First-principles data

amorphous InGaZnO4 (cooled at 3 K/ps), Ga atom (bonded to 4 O; 3.50 Å from the defect) at an O vacancy (charge 0; the missing O was bonded to 1 In and 2 Ga; nearest metals Ga at 1.7 Å, In at 1.9 Å, Ga at 2.4 Å, In at 3.3 Å and Ga at 3.4 Å) by r2SCAN (remark: such values missed their lab check; a learned potential made the glass) → gallium-71 quadrupolar coupling C_Q 16.1 MHz, quadrupolar asymmetry 0.16
amorphous Ga2O3, Ga atom (bonded to 5 O; 3.78 Å from the defect) at an O vacancy holding two H (charge +2; as one H on metal and a hydroxyl; the missing O was bonded to 3 Ga; nearest metals Ga at 1.8 Å, Ga at 1.9 Å, Ga at 2.2 Å, Ga at 2.8 Å and Ga at 2.9 Å) by LAK on r²SCAN geometries (remark: such values missed their lab check; a learned potential made the glass) → gallium-71 quadrupolar coupling C_Q -18.6 MHz
amorphous indium gallium zinc oxide with an atomic ratio of In:Ga:Zn = 1:3:6, Ga atom (bonded to 4 O at 1.83 to 1.89 Å), quenched structure 2, no defects by HSE06 on r²SCAN geometries (remark: such values missed their lab check; a learned potential made the glass) → gallium-71 quadrupolar coupling C_Q 13.0 MHz
amorphous indium gallium zinc oxide with an atomic ratio of In:Ga:Zn = 4:1:1, Ga atom (bonded to 4 O; 2.60 Å from the defect) at an O vacancy (charge +2; the missing O was bonded to 3 In and 1 Ga; nearest metals In at 2.2 Å, In at 2.4 Å, Ga at 2.6 Å, In at 2.8 Å and In at 3.8 Å) by HSE06 on r²SCAN geometries (remark: such values missed their lab check; a learned potential made the glass) → gallium-71 quadrupolar coupling C_Q 26.6 MHz
amorphous indium gallium oxide with an atomic In:Ga ratio of 3:1, Ga atom (bonded to 5 O; 2.61 Å from the defect) at interstitial H (charge -1; as H on metal; nearest metals Ga at 1.7 Å, In at 1.7 Å, Ga at 2.6 Å, In at 2.9 Å and In at 3.4 Å) by HSE06 on r²SCAN geometries (remark: such values missed their lab check; a learned potential made the glass; usually not the lowest form at this charge; includes a lasting rearrangement of the glass) → gallium-71 quadrupolar coupling C_Q 12.7 MHz
amorphous In-Ga-Zn oxide (In:Ga:Zn = 5:1:6), Ga atom (bonded to 4 O; 3.40 Å from the defect) at interstitial H (charge +1; as a hydroxyl; nearest metals Zn at 2.5 Å, Zn at 2.6 Å, In at 2.6 Å, In at 2.6 Å and In at 2.8 Å) by HSE06 on r²SCAN geometries (remark: such values missed their lab check; a learned potential made the glass) → gallium-71 quadrupolar coupling C_Q 23.9 MHz
amorphous indium gallium oxide with an atomic In:Ga ratio of 1:5, Ga atom (bonded to 5 O at 1.85 to 2.27 Å), quenched structure 1, no defects by r²SCAN with semicore states (remark: such values missed their lab check; a learned potential made the glass) → gallium-71 quadrupolar coupling C_Q 14.4 MHz
amorphous indium gallium zinc oxide with an atomic ratio of In:Ga:Zn = 1:1:2, Ga atom (bonded to 4 O; 3.10 Å from the defect) at an O vacancy holding one H (charge +1; as H on metal; the missing O was bonded to 1 In and 2 Zn; nearest metals Zn at 1.8 Å, In at 2.0 Å, Zn at 2.8 Å, Zn at 2.9 Å and Zn at 3.0 Å) by LAK on r²SCAN geometries (remark: such values missed their lab check; a learned potential made the glass) → gallium-71 quadrupolar coupling C_Q 10.6 MHz
amorphous indium gallium oxide with an atomic In:Ga ratio of 1:1, Ga atom (bonded to 4 O; 3.57 Å from the defect) at an O vacancy (charge 0; the missing O was bonded to 2 In and 1 Ga; nearest metals In at 1.6 Å, In at 1.8 Å, Ga at 2.2 Å, Ga at 3.6 Å and Ga at 3.7 Å) by LAK on r²SCAN geometries (remark: such values missed their lab check; a learned potential made the glass) → gallium-71 quadrupolar coupling C_Q 8.0 MHz